According to DFT (r2SCAN), tetragonal PdTi39N40 in I4 has a density of 5.51 g/cm³, a cohesive energy of 6.60 eV/atom and a states at Fermi level of 0.40 per eV per atom. According to r2SCAN+rVV10, tetragonal Na3Ba4CuTe4F4 in P-42m has a net magnetic moment of 0.00 μB/atom. According to DFT (r2SCAN), orthorhombic ScRh5 in Cmmm has a bulk modulus of 224 GPa. According to r2SCANh, Mo2O3 in R-3c has a volume of 10.7 Å³/atom. At the r2SCAN+rVV10 level, monoclinic Ba11Sb4Te5 in Cc shows a formation energy of -1.68 eV/atom. At the DFT (r2SCAN) level, a (0 1 0)-oriented surface of monoclinic Sc7ZrV7O29(CO3) in Cm shows a surface energy of 0.63 J/m2. At the DFT (r2SCAN) level, the tetragonal LuHf2Pt3Sn2Bi(1 1 0) surface in I-4m2 shows a surface energy of 1.68 J/m2. At the DFT (r2SCAN) level, the trigonal ReSiP(0001) surface in P3m1 (remark: may be polar) shows a surface energy of 2.17 J/m2. At the DFT (r2SCAN) level, the cubic TiRu8Si7(1 1 0) surface in Pm-3m (slab: large) shows an adsorption energy of C by r2SCAN of 2.10 eV, an adsorption energy of O by r2SCAN of -0.98 eV and an adsorption energy of C less that of O by r2SCAN of 3.08 eV. According to DFT (r2SCAN), monoclinic AcTh3Ru4 in Pm has a density of 11.98 g/cm³, an energy above competing phases of 54 meV/atom, a cohesive energy of 6.21 eV/atom and a states at Fermi level of 0.64 per eV per atom. According to DFT (r2SCAN), Mg3ZnIn8S16 in P2/m has a binding energy of a hydrogen-like donor of 13.1 meV, an orbital radius of a hydrogen-like donor of 41.2 Å and a static permittivity that screens a point charge of 13.3. According to r2SCAN+rVV10, Cs2AgYF6 in Fm-3m has a density of 4.99 g/cm³, an energy above competing phases of 10 meV/atom and a cohesive energy of 4.67 eV/atom. At the hybrid DFT (HSE06) level, rhombohedral AgNb3F18 in R-3 shows a calculated band gap with spin-orbit coupling of 2.91 eV. At the r2SCAN+U level, orthorhombic La3MoO7 in P2_12_12_1 shows a formation energy of -3.32 eV/atom. According to DFT (r2SCAN), the triclinic Cu6Zn7Al4Se8S8(-1 1 1) surface in P1 has a surface energy of 0.51 J/m2. When Lu2O3 (Ia-3) is measured, the band gap is 5.5 eV. At the hybrid DFT (HSE06) level, Lu2O3 in Ia-3 shows a calculated least direct gap of 5.36 eV. At the r2SCAN+rVV10 level, monoclinic CuPS2 in C2/c shows a density of 3.52 g/cm³, an energy above competing phases of 7 meV/atom and a cohesive energy of 3.76 eV/atom. At the DFT (r2SCAN) level, tetragonal Er8Os5Cu3 in P4/mmm shows a density of 13.46 g/cm³, an energy above competing phases of 51 meV/atom and a states at Fermi level of 0.40 per eV per atom. According to r2SCAN+U, monoclinic Ti25WO53 in C2 has a shear modulus of 62 GPa and a Young's modulus of 167 GPa. At the DFT (r2SCAN) level, tetragonal Ni4Zn2GaGe in P4/mmm shows a formation energy of -0.28 eV/atom. According to hybrid DFT (HSE06), tetragonal PbLa2S4 in I-42d has a calculated band gap of 2.78 eV. At the DFT (r2SCAN) level, La2Zr3N4 in R-3m shows a density of 7.00 g/cm³, an energy above competing phases of 78 meV/atom, a cohesive energy of 6.47 eV/atom and a states at Fermi level of 0.58 per eV per atom. According to DFT (r2SCAN), orthorhombic Y3ReO7 in C222_1 has a formation energy of -3.22 eV/atom. According to the study of doping limits (r2SCAN+rVV10, against HSE06's band edges), trigonal LiLaTe2 in P3m1 has a p-type doping limit above the valence-band top of 1.24 eV, a n-type doping limit below the conduction-band bottom of -0.17 eV and a lower doping limit of -0.17 eV. Measurements on SiC (phase not stated) find a bulk modulus of 220 GPa (approximate). According to DFT (r2SCAN), orthorhombic SiC in Pbam has a bulk modulus of 219 GPa. At the r2SCAN+rVV10 level, MgZnGa2Al2Te2Se6 in P2 shows a bulk modulus of 41 GPa. According to r2SCAN+rVV10, monoclinic Rb8FeSb7S16 in C2 has a bulk modulus of 18 GPa. According to DFT (r2SCAN), tetragonal Ta10NbPd in P4/mmm has a phonon-limited resistivity at 300 K along the best direction in r2SCAN of 21.09 μΩ cm, a ratio of the highest to the lowest resistivity by direction in r2SCAN of 2.05, a phonon-limited resistivity at 77 K by Ziman's formula in r2SCAN of 4.45 μΩ cm, a rise of the phonon-limited resistivity with temperature at 300 K in r2SCAN of 0.353 % per K, a Drude lifetime of the electrons at 300 K in r2SCAN of 6.4 fs and a plasma energy in r2SCAN of 5.47 eV. At the G₀W₀@r2SCAN level, monoclinic Na2AsSe2S in C2/m shows a calculated band gap by G0W0 of 2.92 eV. At the r2SCAN+rVV10 level, the monoclinic GdInBr6(1 1 1) surface in C2 shows a surface energy of 0.24 J/m2. At the DFT (r2SCAN) level, tetragonal Ti2Fe4BeAl in P4/mmm shows a bulk modulus of 109 GPa. At the DFT (r2SCAN) level, cubic NbNiAl in F-43m shows a shear modulus of 89 GPa and a Young's modulus of 225 GPa.